{"formula": "Al5W", "sg": "P6322", "case": "interstitial N next to a vacancy of Al, vacancy on the 6g Al site", "xc": "RPBE + defect scattering theory", "remark": "not checked against measurements; only the initial slope, as a whole at.% may add far less; may not be converged with the cell's size; probably only metastable against splitting into two defects", "isotropic average of the dilute-limit defect resistivity per at.% [μΩ cm per at.%]": 30.0}
{"formula": "HfAl", "sg": "Cmcm", "case": "interstitial C next to a vacancy of Al, in a hole beside the vacant site", "xc": "RPBE + defect scattering theory", "remark": "not checked against measurements", "isotropic average of the dilute-limit defect resistivity per at.% [μΩ cm per at.%]": 32.5}
{"formula": "Al2Y", "sg": "Fd-3m", "case": "N–vacancy defect pair (N_i–v_Al)", "xc": "r2SCAN + defect scattering theory", "remark": "not checked against measurements", "residual resistivity per atomic percent in the dilute limit [μΩ cm per at.%]": 54.7}
{"formula": "OsAl", "sg": "Pm-3m", "case": "rearranged defect that replaces one Al with N", "xc": "RPBE + defect scattering theory", "remark": "not checked against measurements; may depend on the cell's size; spin-orbit coupling would change it; probably only metastable against splitting into two defects", "residual resistivity per atomic percent in the dilute limit [μΩ cm per at.%]": 16.5}
{"formula": "TiSi2 (titanium disilicide)", "sg": "Cmcm", "case": "N–vacancy defect pair (N_i–v_Si), vacancy on the 4c Si site whose nearest neighbor is Si at 2.51 Å, in a hole beside the vacant site", "xc": "r2SCAN + defect scattering theory", "remark": "not checked against measurements", "isotropic average of the dilute-limit defect resistivity per at.% [μΩ cm per at.%]": 73.0, "residual resistivity increase per at.% of defects along [100], dilute limit [μΩ cm per at.%]": 31.2, "dρ_0,b/dc (c → 0) [μΩ cm per at.%]": 137, "Δρ0,c per at.% in the dilute limit [μΩ cm per at.%]": 51.2}
{"formula": "HfSi", "sg": "Pnma", "case": "interstitial N next to a vacancy of Hf", "xc": "PBEsol + defect scattering theory", "remark": "not checked against measurements; only the initial slope, as a whole at.% may add far less; spin-orbit coupling would change it", "isotropic average of the dilute-limit defect resistivity per at.% [μΩ cm per at.%]": 117}
{"formula": "Al5Mo", "sg": "R-3c", "case": "C–vacancy defect pair (C_i–v_Al), vacancy on the 18e Al site, in a hole beside the vacant site", "xc": "PBEsol + defect scattering theory", "remark": "not checked against measurements", "isotropic average of the dilute-limit defect resistivity per at.% [μΩ cm per at.%]": 42.7}
{"formula": "Ta (elemental tantalum)", "sg": "Im-3m", "case": "O–vacancy defect pair (O_i–v_Ta)", "xc": "PBEsol + defect scattering theory", "residual resistivity per atomic percent in the dilute limit [μΩ cm per at.%]": 7.54}
{"formula": "Al2Ca", "sg": "Fd-3m", "case": "N–vacancy defect pair (N_i–v_Al), in a hole beside the vacant site", "xc": "LAK + defect scattering theory", "remark": "not checked against measurements; another form may be the real one; another form has nearly the same energy", "residual resistivity per atomic percent in the dilute limit [μΩ cm per at.%]": 28.3}
{"formula": "Ni3Si (trinickel silicide)", "sg": "Pm-3m", "case": "N–vacancy defect pair (N_i–v_Ni)", "xc": "r2SCAN + defect scattering theory", "remark": "not checked against measurements; may not be converged with the cell's size", "residual resistivity per atomic percent in the dilute limit [μΩ cm per at.%]": 64.6}
{"formula": "CuAl", "sg": "C2/m", "case": "N at a vacancy of Cu near Cu on Al's site, replacing one 2d Al atom, cell with β = 125°", "xc": "PBEsol + defect scattering theory", "remark": "not checked against measurements; probably only metastable against splitting into two defects", "isotropic average of the dilute-limit defect resistivity per at.% [μΩ cm per at.%]": 25.1}
{"formula": "Pt2Al3", "sg": "P-3m1", "case": "interstitial O, displacing one Pt atom from its lattice site", "xc": "PBEsol + defect scattering theory", "remark": "not checked against measurements; less reliable, as a host atom has left its site; spin-orbit coupling would change it", "isotropic average of the dilute-limit defect resistivity per at.% [μΩ cm per at.%]": 34.6}
{"formula": "NiSi (nickel monosilicide)", "sg": "Pnma", "case": "P on Si's site near Si on Ni's site", "xc": "LAK + defect scattering theory", "remark": "not checked against measurements", "isotropic average of the dilute-limit defect resistivity per at.% [μΩ cm per at.%]": 25.6}
{"formula": "PdAl", "sg": "P213", "case": "C–vacancy defect pair (C_i–v_Al)", "xc": "r2SCAN + defect scattering theory", "remark": "not checked against measurements", "residual resistivity per atomic percent in the dilute limit [μΩ cm per at.%]": 34.8}
{"formula": "Al3Nb (niobium trialuminide)", "sg": "I4/mmm", "case": "O–vacancy defect pair (O_i–v_Nb), Al3Ti-type structure", "xc": "PBEsol + defect scattering theory", "remark": "not checked against measurements; only the initial slope, as a whole at.% may add far less", "isotropic average of the dilute-limit defect resistivity per at.% [μΩ cm per at.%]": 90.0}
{"formula": "Hf2Si", "sg": "I4/mcm", "case": "C on Si's site near Si on Hf's site", "xc": "PBEsol + defect scattering theory", "remark": "not checked against measurements", "isotropic average of the dilute-limit defect resistivity per at.% [μΩ cm per at.%]": 40.5}
{"formula": "CoSi (cobalt monosilicide)", "sg": "P213", "case": "one extra Si atom, in a Co site, the original Co pushed off it", "xc": "PBEsol + defect scattering theory", "remark": "not checked against measurements; only the initial slope, as a whole at.% may add far less; may not be converged with the cell's size; less reliable, as a host atom has left its site", "residual resistivity per atomic percent in the dilute limit [μΩ cm per at.%]": 1520}
{"formula": "Al3Ti (titanium trialuminide)", "sg": "I4/mmm", "case": "H–vacancy defect pair (H_i–v_Ti), Al3Ti-type structure", "xc": "RPBE + defect scattering theory", "remark": "not checked against measurements", "isotropic average of the dilute-limit defect resistivity per at.% [μΩ cm per at.%]": 39.8}
{"formula": "Ni2Al3", "sg": "P-3m1", "case": "F at a vacancy of Ni near Ni on Al's site, in place of one Al atom on the 2d site", "xc": "LAK + defect scattering theory", "remark": "not checked against measurements; another form has nearly the same energy", "isotropic average of the dilute-limit defect resistivity per at.% [μΩ cm per at.%]": 39.7}
{"formula": "Al8Mo3", "sg": "C2/m", "case": "N–vacancy defect pair (N_i–v_Al), vacant Al 4i site, closest neighbor Al (2.68 Å), cell angle β = 101°", "xc": "r2SCAN + defect scattering theory", "remark": "not checked against measurements; only the initial slope, as a whole at.% may add far less; may not be converged with the cell's size", "isotropic average of the dilute-limit defect resistivity per at.% [μΩ cm per at.%]": 4570, "residual resistivity increase per at.% of defects along [100], dilute limit [μΩ cm per at.%]": 3400, "dρ_0,b/dc (c → 0) [μΩ cm per at.%]": 6710, "Δρ0,c per at.% in the dilute limit [μΩ cm per at.%]": 3680}
{"formula": "Al3Lu", "sg": "Pm-3m", "case": "interstitial N next to a vacancy of Al", "xc": "r2SCAN + defect scattering theory", "remark": "not checked against measurements", "residual resistivity per atomic percent in the dilute limit [μΩ cm per at.%]": 19.8}
{"formula": "Nb (columbium)", "sg": "Im-3m", "case": "N–vacancy defect pair (N_i–v_Nb)", "xc": "LAK + defect scattering theory", "residual resistivity per atomic percent in the dilute limit [μΩ cm per at.%]": 9.20}
{"formula": "ZrSi2 (zirconium disilicide)", "sg": "Cmcm", "case": "one extra Cl atom, in a Si site, the original Si pushed off it", "xc": "r2SCAN + defect scattering theory", "remark": "not checked against measurements; a host atom left its site as it relaxed; another form has nearly the same energy", "isotropic average of the dilute-limit defect resistivity per at.% [μΩ cm per at.%]": 67.1, "residual resistivity increase per at.% of defects along [100], dilute limit [μΩ cm per at.%]": 45.0, "dρ_0,b/dc (c → 0) [μΩ cm per at.%]": 129, "Δρ0,c per at.% in the dilute limit [μΩ cm per at.%]": 27.5}
{"formula": "RuAl (ruthenium monoaluminide)", "sg": "Pm-3m", "case": "O–vacancy defect pair (O_i–v_Ru), in a hole beside the vacant site", "xc": "r2SCAN + defect scattering theory", "remark": "not checked against measurements", "residual resistivity per atomic percent in the dilute limit [μΩ cm per at.%]": 10.6}
{"formula": "Cu3Al", "sg": "Pmmn", "case": "O–vacancy defect pair (O_i–v_Cu), V_Cu(4e), a shorter than b", "xc": "r2SCAN + defect scattering theory", "remark": "not checked against measurements", "isotropic average of the dilute-limit defect resistivity per at.% [μΩ cm per at.%]": 12.9, "residual resistivity increase per at.% of defects along [100], dilute limit [μΩ cm per at.%]": 10.0, "dρ_0,b/dc (c → 0) [μΩ cm per at.%]": 15.1, "Δρ0,c per at.% in the dilute limit [μΩ cm per at.%]": 13.4}
{"formula": "Al3V (vanadium trialuminide)", "sg": "I4/mmm", "case": "O–vacancy defect pair (O_i–Va_Al), vacant Al 2b site, D0_22 (TiAl3-type) lattice", "xc": "r2SCAN + defect scattering theory", "remark": "not checked against measurements; only the initial slope, as a whole at.% may add far less; it's magnetic in only some functionals", "isotropic average of the dilute-limit defect resistivity per at.% [μΩ cm per at.%]": 371, "residual resistivity increase per at.% of defects along [100], dilute limit [μΩ cm per at.%]": 420, "Δρ0,c per at.% in the dilute limit [μΩ cm per at.%]": 271}
{"formula": "PtSi (platinum monosilicide)", "sg": "Pnma", "case": "O substituting for Si in an off-center position", "xc": "RPBE + defect scattering theory", "remark": "not checked against measurements; the crystal distorts easily, so it may depend on the cell; may depend on the cell's size; only metastable, as the same atoms are lower as a pair", "isotropic average of the dilute-limit defect resistivity per at.% [μΩ cm per at.%]": 51.1}
{"formula": "Al6Re", "sg": "Cmcm", "case": "N–vacancy defect pair (N_i–v_Re)", "xc": "RPBE + defect scattering theory", "remark": "not checked against measurements; only the initial slope, as a whole at.% may add far less; another form has nearly the same energy", "isotropic average of the dilute-limit defect resistivity per at.% [μΩ cm per at.%]": 151}
{"formula": "Al (aluminium)", "sg": "Fm-3m", "case": "N–vacancy defect pair (N_i–v_Al)", "xc": "r2SCAN + defect scattering theory", "residual resistivity per atomic percent in the dilute limit [μΩ cm per at.%]": 5.35}